Calculations on an As dangling bond (backed by one Al, one Ga and one In) with Se in place of the As near the interface of Al2O3 on As-terminated In0.5Ga0.5As(001) (in In0.5Ga0.5As, 0.8 Å from the lower As-terminated In0.5Ga0.5As(001)/Al2O3 interface (no. 2)) with HISS (remark: one site in one model; the defect moves or rebonds away from this site; not checked against measurements) yield a passivation reaction energy (negative if exothermic) exchanging atoms with trigonal Se and grey As (Fermi level at mid-gap of In0.5Ga0.5As) of -1.04 eV.